{"compound": "ScInN₂", "space_group": "R3̄m, rhombohedral", "system": "biaxial ε∥ = +2.4%, (0001) plane", "method": "PET-OMAD-S (machine-learned potential)", "strain energy Es [meV atom⁻¹]": 16.94, "mean in-plane normal stress in the tension-positive convention [GPa]": 9.398}
{"compound": "In₄P₂AsSb", "space_group": "P3m1, trigonal", "system": "biaxial ε∥ = -3%, (0001) plane", "method": "PET-OMAD-S (machine-learned potential)", "strain energy Es [meV atom⁻¹]": 17.22, "mean in-plane normal stress in the tension-positive convention [GPa]": -3.401}
{"compound": "Y₅SbP₄", "space_group": "Immm, orthorhombic", "system": "+6.75% shear, axes [010] and [001]", "method": "SevenNet-0 (machine-learned potential)", "strain energy Es [meV atom⁻¹]": 7.880, "shear stress τ [GPa]": 1.554}
{"compound": "AgInGeSe4", "space_group": "I-4", "system": "+1.5% uniaxial strain along [001]", "method": "DFT (PBEsol)", "strain energy Es [meV atom⁻¹]": 0.544, "uniaxial normal stress (compression negative) [GPa]": 0.464}
{"compound": "SnPb₂O₄", "space_group": "P1, triclinic", "system": "biaxial ε∥ = +4.5%, (001) plane", "method": "rVV10", "strain energy Es [meV atom⁻¹]": 18.98, "mean in-plane normal stress in the tension-positive convention [GPa]": 3.622}
{"compound": "VNi₆Bi", "space_group": "P4/mmm, tetragonal", "system": "biaxial ε∥ = -2%, (001) plane", "method": "DFT (PBEsol)", "strain energy Es [meV atom⁻¹]": 7.919, "mean in-plane normal stress in the tension-positive convention [GPa]": -5.616}
{"compound": "Ga₃Al₂BAs₆", "space_group": "P3m1, trigonal", "system": "biaxial ε∥ = -0.8%, (0001) plane", "method": "DFT (r2SCAN)", "strain energy Es [meV atom⁻¹]": 1.543, "mean in-plane normal stress in the tension-positive convention [GPa]": -1.466}
{"compound": "Cd₂HgSe₃", "space_group": "Cc, monoclinic", "system": "biaxial ε∥ = +0.75%, (001) plane", "method": "Stillinger-Weber (force field)", "strain energy Es [meV atom⁻¹]": 1.006, "mean in-plane normal stress in the tension-positive convention [GPa]": 0.769}